Simulation summary

With r²SCAN on HSE06 geometries, we obtain for the complex formed by substitutional F on the C site and substitutional vanadium on the Si site in 4H-SiC (4H polytype, charge -1, spin 3/2, on the hexagonal site of Si and the quasi-cubic site of C, about Cs symmetry, nucleus: C with 3 Si at 1.84 Å and 1 V at 2.04 Å, 2.04 Å from the atom with the most spin) an integrated spin magnetization in the atom's Voronoi volume of -0.004 electrons.

With r2SCAN meta-GGA, we obtain for (01-12) cleavage of TaLiO3 (space group #161) (isostructural with LiNbO3, split between atomic planes initially 1.03 Å apart, exposing Li on one face and O on the opposite face) (remark: on a k-mesh that may miss the band edges) a calculated Eg with the two halves rigidly pulled apart by 0.15 Å of 4.07 eV, a calculated Eg with the two halves rigidly pulled apart by 0.3 Å of 3.66 eV, a calculated Eg with the two halves rigidly pulled apart by 0.45 Å of 3.26 eV, a calculated Eg with the two halves rigidly pulled apart by 0.6 Å of 2.90 eV, a calculated Eg with the two halves rigidly pulled apart by 0.8 Å of 2.47 eV and a calculated Eg with the two halves rigidly pulled apart by 1.05 Å of 2.02 eV.

Calculations on B_Si-S_O in α-quartz SiO2 (space group #154) (ground-state structure at each charge state q) with r2SCAN meta-GGA (remark: not checked against measurements) yield a relaxation volume in charge state 0 of 11.6 Å³.

With r²SCAN on HSE06 geometries, we obtain for Ti on Ga's site in zinc-blende GaP (space group F-43m) (charge -1, spin 1, about Td symmetry, nucleus: Ga with 4 P at 2.35 to 2.36 Å, 7.72 Å from the atom with the most spin, mean of 12 alike) (remark: the isotropic part lacks core polarization; in a test radical the isotropic part was over 25% off the all-electron value) a ⁶⁹Ga isotropic hyperfine coupling of 2.85 MHz and a b(⁶⁹Ga) (axial hf term, A∥ = a + 2b) of 0.10 MHz.